Computed values

DFT (r2SCAN) gives an O atom (bonded to 4 In; 2.65 Å from the defect) at interstitial H (charge -1; as a hydroxyl; nearest metals Zn at 2.0 Å, In at 2.4 Å, In at 2.7 Å, In at 2.7 Å and In at 3.0 Å) in amorphous In-Zn oxide (In:Zn = 1:1) (remark: such values missed their lab check; a learned potential made the glass; metals trap two of the electrons, and in HSE06 such forms are almost never as stable as charge +1) a quadrupole coupling C_Q of ¹⁷O of 2.34 MHz and a field-gradient asymmetry η of 0.08.

DFT (r2SCAN) gives an O atom (bonded to 2 Ga and 2 Zn; 2.49 Å from the defect) at an O vacancy holding one H (charge -1; as H on metal; the missing O was bonded to 2 Ga and 1 Zn; nearest metals Ga at 1.6 Å, Zn at 1.7 Å, Ga at 2.1 Å, Ga at 3.1 Å and Zn at 3.5 Å) in non-crystalline InGaZnO$_{4}$ formed by cooling at 3 kelvin per picosecond (remark: such values missed their lab check; a learned potential made the glass; it may ionize in a larger cell; metals trap two of the electrons, and in HSE06 such forms are almost never as stable as charge +1) a quadrupole coupling C_Q of ¹⁷O of 3.68 MHz and a field-gradient asymmetry η of 0.56.

HSE06 on r2SCAN geometries predicts that an O atom (bonded to 2 In and 2 Zn; 2.80 Å from the defect) at an O vacancy (charge +2; the missing O was bonded to 1 In and 4 Zn; nearest metals Zn at 2.0 Å, Zn at 2.0 Å, In at 2.3 Å, Zn at 2.8 Å and Zn at 2.9 Å) in amorphous In-Zn oxide (In:Zn = 1:3) (remark: such values missed their lab check; a learned potential made the glass) has a quadrupole coupling C_Q of ¹⁷O of 2.44 MHz.

HSE06 on r2SCAN geometries gives an O atom (bonded to 2 In and 1 Ga; 3.91 Å from the defect) at interstitial H (charge -1; as a hydroxyl; nearest metals Ga at 2.5 Å, In at 2.6 Å, Ga at 2.7 Å, In at 2.7 Å and In at 3.5 Å) in amorphous ternary oxide containing indium and gallium in a mole ratio of 1 to 2 (remark: such values missed their lab check; a learned potential made the glass; metals trap two of the electrons, and in HSE06 such forms are almost never as stable as charge +1; includes a lasting rearrangement of the glass) a quadrupole coupling C_Q of ¹⁷O of 7.11 MHz.

DFT (r2SCAN) gives an O atom (bonded to 2 Ga and 1 Zn at 1.82 to 1.97 Å) (the higher in coupling of 2 such) in amorphous In-Ga-Zn oxide (In:Ga:Zn = 1:3:2) (defect-free, quenched sample 5) (remark: such values missed their lab check; a learned potential made the glass) a quadrupole coupling C_Q of ¹⁷O of 5.99 MHz and a field-gradient asymmetry η of 0.53.

HSE06 on r2SCAN geometries gives an O atom (bonded to 3 In; 3.81 Å from the defect) at interstitial H (charge +1; as a hydroxyl; nearest metals In at 2.7 Å, In at 2.8 Å, In at 3.1 Å, In at 3.2 Å and In at 3.2 Å) in amorphous In2O3 (remark: such values missed their lab check; a learned potential made the glass; includes a lasting rearrangement of the glass) a quadrupole coupling C_Q of ¹⁷O of 5.54 MHz.

HSE06 on r2SCAN geometries predicts that an O atom (bonded to 2 In and 2 Ga; to 2 In and 1 Ga without the defect; 2.78 Å from the defect) at an O vacancy holding one H (charge -1; as H on metal; the missing O was bonded to 2 In and 2 Zn; nearest metals Zn at 1.5 Å, Zn at 2.1 Å, In at 2.5 Å, In at 2.5 Å and In at 2.9 Å) in amorphous In-Ga-Zn oxide (In:Ga:Zn = 2:1:1) (remark: such values missed their lab check; a learned potential made the glass; it may ionize in a larger cell; metals trap two of the electrons, and in HSE06 such forms are almost never as stable as charge +1; includes a lasting rearrangement of the glass) has a quadrupole coupling C_Q of ¹⁷O of -2.98 MHz.

HSE06 on r2SCAN geometries predicts that an O atom (bonded to 3 Ga; to 2 Ga without the defect; 2.41 Å from the defect) at interstitial H (charge -1; as H on metal; nearest metals Ga at 1.6 Å, Ga at 2.0 Å, Ga at 2.7 Å, Ga at 2.8 Å and Ga at 3.2 Å) in am-Ga$_{2}$O$_{3}$ (remark: such values missed their lab check; a learned potential made the glass; usually not the lowest form at this charge) has a quadrupole coupling C_Q of ¹⁷O of -4.15 MHz.

LAK on r2SCAN geometries predicts that an O atom (bonded to 1 In and 2 Ga; 3.66 Å from the defect) at interstitial H (charge +1; as a hydroxyl; nearest metals Ga at 2.3 Å, Ga at 2.6 Å, Ga at 2.6 Å, Ga at 2.7 Å and Ga at 2.9 Å) in amorphous ternary oxide containing indium and gallium in a mole ratio of 1 to 5 (remark: such values missed their lab check; a learned potential made the glass) has a quadrupole coupling C_Q of ¹⁷O of 6.16 MHz.

LAK on r2SCAN geometries gives an O atom (bonded to 1 Ga and 3 Zn; 3.46 Å from the defect) at interstitial H (charge -1; as H on metal; nearest metals Ga at 1.6 Å, Zn at 1.8 Å, Zn at 2.8 Å, Ga at 2.9 Å and Ga at 2.9 Å) in amorphous Ga-Zn oxide (Ga:Zn = 1:2) (remark: such values missed their lab check; a learned potential made the glass; usually not the lowest form at this charge) a quadrupole coupling C_Q of ¹⁷O of -2.75 MHz.

DFT (r2SCAN) predicts that an O atom (bonded to 3 In and 1 Zn; 3.34 Å from the defect) at an O vacancy (charge +2; the missing O was bonded to 1 In and 2 Ga; nearest metals Ga at 2.2 Å, In at 2.3 Å, Ga at 2.4 Å, Ga at 3.4 Å and Zn at 3.5 Å) in amorphous oxide with a metal composition of In:Ga:Zn = 2:3:1 (remark: such values missed their lab check; a learned potential made the glass) has a quadrupole coupling C_Q of ¹⁷O of 1.48 MHz and a field-gradient asymmetry η of 0.54.

DFT (r2SCAN) predicts that an O atom (bonded to 3 In and 1 Ga; 3.89 Å from the defect) at interstitial H (charge -1; as H on metal; nearest metals In at 1.8 Å, In at 2.1 Å, Zn at 2.5 Å, Ga at 2.5 Å and Zn at 3.2 Å) in amorphous oxide with a metal composition of In:Ga:Zn = 4:2:3 (remark: such values missed their lab check; a learned potential made the glass; usually not the lowest form at this charge; the sign means little, as η is near 1) has a quadrupole coupling C_Q of ¹⁷O of 0.93 MHz and a field-gradient asymmetry η of 0.94.

HSE06 on r2SCAN geometries predicts that an O atom (bonded to 2 Ga and 1 Zn; 3.20 Å from the defect) at interstitial H (charge -1; as H on metal; nearest metals Ga at 1.6 Å, In at 2.4 Å, Zn at 2.9 Å, Ga at 2.9 Å and Ga at 3.0 Å) in amorphous oxide with a metal composition of In:Ga:Zn = 1:3:6 (remark: such values missed their lab check; a learned potential made the glass; usually not the lowest form at this charge) has a quadrupole coupling C_Q of ¹⁷O of 5.11 MHz.

LAK on r2SCAN geometries gives an O atom (bonded to 2 In, 1 Ga and 1 Zn; 3.97 Å from the defect) at interstitial H (charge -1; as a hydroxyl; nearest metals Ga at 2.5 Å, Ga at 2.6 Å, Ga at 2.6 Å, In at 2.7 Å and Ga at 3.4 Å) in amorphous In-Ga-Zn oxide (In:Ga:Zn = 1:2:1) (remark: such values missed their lab check; a learned potential made the glass; metals trap two of the electrons, and in HSE06 such forms are almost never as stable as charge +1; includes a lasting rearrangement of the glass) a quadrupole coupling C_Q of ¹⁷O of -2.42 MHz.

HSE06 on r2SCAN geometries gives an O atom (bonded to 2 In and 2 Zn; 3.26 Å from the defect) at an O vacancy holding one H (charge -1; as H on metal; the missing O was bonded to 3 In; nearest metals In at 2.1 Å, In at 2.1 Å, In at 2.2 Å, Ga at 3.3 Å and In at 3.3 Å) in amorphous In-Ga-Zn oxide (In:Ga:Zn = 2:1:2) (remark: such values missed their lab check; a learned potential made the glass; metals trap two of the electrons, and in HSE06 such forms are almost never as stable as charge +1) a quadrupole coupling C_Q of ¹⁷O of 3.54 MHz.

DFT (r2SCAN) predicts that an O atom (bonded to 3 In at 2.02 to 2.11 Å) in amorphous ternary oxide containing indium and gallium in a mole ratio of 3 to 1 (quenched structure 2, no defects) (remark: such values missed their lab check; a learned potential made the glass) has a quadrupole coupling C_Q of ¹⁷O of 4.97 MHz and a field-gradient asymmetry η of 0.77.

LAK on r2SCAN geometries gives an O atom (bonded to 1 In and 3 Zn; 2.84 Å from the defect) at an O vacancy (charge 0; the missing O was bonded to 1 In and 3 Zn; nearest metals In at 1.9 Å, Zn at 2.0 Å, Zn at 2.5 Å, Zn at 2.6 Å and Zn at 3.3 Å) in amorphous In-Zn oxide (In:Zn = 1:2) (remark: such values missed their lab check; a learned potential made the glass; the structure isn't a minimum in HSE06; includes a lasting rearrangement of the glass) a quadrupole coupling C_Q of ¹⁷O of 1.19 MHz.

DFT (r2SCAN) gives an O atom (bonded to 1 In, 1 Ga and 1 Zn at 1.88 to 2.08 Å) in amorphous oxide with a metal composition of In:Ga:Zn = 2:2:1 (quenched structure 1, no defects) (remark: such values missed their lab check; a learned potential made the glass) a quadrupole coupling C_Q of ¹⁷O of 3.49 MHz and a field-gradient asymmetry η of 0.31.

LAK on r2SCAN geometries gives an O atom (bonded to 2 In and 2 Zn; 3.07 Å from the defect) at an O vacancy (charge 0; the missing O was bonded to 2 In and 2 Zn; nearest metals In at 1.7 Å, Zn at 2.2 Å, In at 2.4 Å, Zn at 2.6 Å and Zn at 3.3 Å) in amorphous ternary oxide containing indium and zinc in a mole ratio of 2 to 1 (remark: such values missed their lab check; a learned potential made the glass; the sign means little, as η is near 1) a quadrupole coupling C_Q of ¹⁷O of 0.82 MHz.

DFT (r2SCAN) predicts that an O atom (bonded to 2 In and 1 Zn; 3.31 Å from the defect) at interstitial H (charge -1; as a hydroxyl; nearest metals Ga at 2.4 Å, In at 2.6 Å, In at 2.7 Å, Zn at 3.3 Å and In at 3.6 Å) in amorphous In-Ga-Zn oxide (In:Ga:Zn = 3:1:2) (remark: such values missed their lab check; a learned potential made the glass; it may ionize in a larger cell; metals trap two of the electrons, and in HSE06 such forms are almost never as stable as charge +1) has a quadrupole coupling C_Q of ¹⁷O of 4.22 MHz and a field-gradient asymmetry η of 0.57.

HSE06 on r2SCAN geometries predicts that an O atom (bonded to 2 Ga and 1 Zn at 1.80 to 1.97 Å) in amorphous oxide with a metal composition of In:Ga:Zn = 1:4:1 (quenched structure 2, no defects) (remark: such values missed their lab check; a learned potential made the glass) has a quadrupole coupling C_Q of ¹⁷O of 5.29 MHz.

HSE06 on r2SCAN geometries predicts that an O atom (bonded to 1 In, 1 Ga and 2 Zn; 3.69 Å from the defect) at interstitial H (charge +1; as a hydroxyl; nearest metals Ga at 2.3 Å, Zn at 2.4 Å, Zn at 2.5 Å, Zn at 2.6 Å and In at 3.1 Å) in amorphous oxide with a metal composition of In:Ga:Zn = 1:1:2 (remark: such values missed their lab check; a learned potential made the glass) has a quadrupole coupling C_Q of ¹⁷O of 4.10 MHz.